Calculated properties

aminated monoclinic HfO2(001) (bridging NH2: 3.8 nm⁻², bridging OH: 3.8 nm⁻²), O atom (in HO2; bonded to O, and to Hf of the surface) of reacted O3 (split into HO2 (with H from the slab, on Hf) and H2NO (with NH2 from the slab, with no bond to the surface)), areal coverage of 0.95 per square nanometer by HSE06 ΔSCF on r²SCAN+rVV10 geometries (remark: its lab check passed, but had no case like this; the surface is metastable, as it has a lower form; other products may be lower) => O 1s binding energy (referenced to the vacuum level of the adsorbate-free surface, calibrated to one measured line) 536.79 eV, oxygen 1s core-electron binding energy shift (ΔCEBE) from the same level in the substrate 2.10 eV